| Formula | Space group | Functional | Result |
|---|---|---|---|
| Li4Au2ZnSn | P-4m2 | r²SCAN | smallest lithium–lithium separation d_min 2.64 angstrom; closest Li–Zn contact distance 2.64 angstrom; closest Li–Au contact distance 2.67 angstrom; closest Au–Sn contact distance 2.81 angstrom |
| Pd2MnSn | P4/mmm, #123 | r²SCAN | closest Pd–Mn contact distance 2.78 angstrom; closest Pd–Sn contact distance 2.78 angstrom |